Computed values

PBEsol ΔSCF on r2SCAN+rVV10 geometries gives a surface Pd atom (bonded to 9 Pd, and to C of the adsorbate; 0.1 Å above the adsorbate-free surface's top heavy atom; one of 4 alike) beside the adsorbed product of the step CoCp(CO)2 → Co(C5H5)(CO)* + CO* on pristine Pd(111) (coverage 0.95 per nm²) (remark: its lab check passed, but had no case like this; may be in another magnetic state; the product may have lower forms) a Pd 3d5/2 binding energy (referenced to the Fermi level, calibrated to one measured line) of 335.45 eV and a palladium 3d5/2 core-electron binding energy shift (ΔCEBE) from the same level in the substrate of 0.36 eV.